DFT results

Mg5SeTe4 (space group I-4m2) | DFT (r2SCAN) | E_f -1.13 eV per atom
LaPdPt4 (space group Cmmm) | MACE-MPA-0 (machine-learned potential) | E_f -0.73 eV per atom